Computed values

Task: estimate the DD-RSH-CAM result for B substituting for Al in ordered In<sub>0.5</sub>Al<sub>0.5</sub>P (#115).
Answer: shortest B–P bond length, q = 0 2.08 Å and off-centre displacement of the B atom at charge 0 0.00 Å